Computed values

ZnSeO3 in Pbca by r2SCAN -> zinc electric field gradient (Vzz) -3.60 ×10²¹ V/m², Zn quadrupolar asymmetry parameter ηQ 0.68, absolute value of the nuclear quadrupole coupling constant of zinc 10.6 MHz, highest NQR transition frequency for Zn 2.96 MHz, selenium electric field gradient (Vzz) -36.2 ×10²¹ V/m², Se quadrupolar asymmetry parameter ηQ 0.12
BiCl6KSr in #163 by r²SCAN+rVV10 -> average Bader volume per K atom 21.9 Å^3, average Bader volume per Sr atom 19.0 Å^3, average Bader volume per Bi atom 20.2 Å^3, average Bader volume per Cl atom 37.2 Å^3
Cl6CrCsMg in #149 by r²SCAN+U+rVV10 -> shortest Cr–Cl bond length 2.36 Å, shortest Mg–Cl bond length 2.49 Å, shortest Cs–Cl bond length 3.41 Å
Hf3Co2Rh in Cmmm by r2SCAN -> N(EF) including spin-orbit coupling 0.48 per eV per atom, cohesion energy calculated with SO coupling 6.01 eV per atom
EuGeZn in #194 by r2SCAN -> plasma frequency 2.16 eV, Fermi-surface rms average of vF 2.91 ×10⁵ m/s, product of resistivity and mean free path 34.3 ×10⁻¹⁶ Ω m², ħω_p,min 1.70 eV, maximum plasma frequency 2.36 eV, ρλ product along the best axis 29.1 ×10⁻¹⁶ Ω m²
C20H8N2S4 in #4 by r²SCAN+rVV10 -> energy above hull (E_hull) 231 meV/atom, cohesive energy 5.63 eV per atom, calculated density 1.69 g/cm^3
V3W2Si3 in Ibam by r2SCAN -> plasma frequency 2.47 eV, Fermi-surface rms average of vF 2.18 ×10⁵ m/s, product of resistivity and mean free path 19.2 ×10⁻¹⁶ Ω m², ħω_p,min 2.27 eV, maximum plasma frequency 2.57 eV, ρλ product along the best axis 17.5 ×10⁻¹⁶ Ω m²
BaBrEuP in #160 by r²SCAN+rVV10 -> net magnetization 0.63 T, Fermi-level spin polarization 89 %